With r²SCAN, we obtain for La_Sc in monoclinic wolframite scandium niobate (1/4 substitution) (remark: doubtful) a ΔE_sub of 0.60 eV.

Calculations on the (10-10) surface of Mn3Ga in P63/mmc (4.4 Å film) with GGA-PBEsol (remark: not the ground state; doubtful) yield a computed energy gap of 0.00 eV. In experiments on bulk Mn3Ga (tetragonal DO22, I4/mmm), the band gap is 0 eV (a metal, no gap).

Calculations on HgGa4P4Se in R3m, rhombohedral with optB88-vdW yield a harmonic mean of the directional hole effective masses of 0.239 mₑ.

Calculations on Se_B in Sc2Rh5ZnB2 in P4/mbm, tetragonal (1/8 substitution) with MACE-MPA-0 (machine-learned potential) yield a ΔE_sub of 1.76 eV.